Simulation summary

## W3RuIr2(110) (No. 123), 7.8-Å-thick slab
DFT-HSE06 results
work function: 4.82 eV

## ScZr4N5, (110) film, about 10 Å thick ({210} on the underlying cubic axes), with C for the outermost N
DFT-PBEsol results
work function: 3.16 eV

## MgHoSn(100) (No. 139), 4.4-Å-thick slab
DFT-PBEsol results
work function: 3.48 eV

## CoPt4Ni4(100) (No. 139), 15.8-Å-thick slab
DFT-HSE06 results
work function: 4.57 eV

## RuCo2Ni (P-6m2), (11-20) surface, 3.8 Å film
DFT-r2SCAN results
work function: 4.35 eV

## CrAl12, (001) film, film thickness ~8 Å
HSEsol results
remark: doubtful
work function: 4.08 eV

## ordered Hf0.5Ti0.5Ge2(110) (No. 12), 5.9-Å-thick slab
DFT-PBEsol results
work function: 4.17 eV

## BaNiGa3(100) (No. 107), 11.0-Å-thick slab
DFT-HSE06 results
work function: 3.33 eV

## SrAl2As2(11-20) (No. 194), 6.0-Å-thick slab
vdW-DF2 results
work function: 4.24 eV

## Sn3TeSe3(001) (No. 11), 11.6-Å-thick slab
DFT-HSE06 results
work function: 4.57 eV

## ScHfGe4 (Amm2), (010) surface, 11.4 Å film
DFT-PBEsol results
work function: 4.39 eV

## LaPt3Sb(100) (No. 107), 10.4-Å-thick slab
r2SCAN+D3(BJ) results
work function: 3.76 eV

## CaPt2AlSi(100) (No. 129), 12.4-Å-thick slab
DFT-r2SCAN results
work function: 3.96 eV

## ZrTiPdIn (P4mm), (110) surface, 12.8 Å film
rev-vdW-DF2 results
work function: 4.23 eV

## La3Cu2Zn7(100) (No. 12), 13.2-Å-thick slab
DFT-HSE06 results
work function: 3.12 eV

## SnMoS3Se (No. 12), sheet, 2 ML
v2-sregTM results
work function: 5.90 eV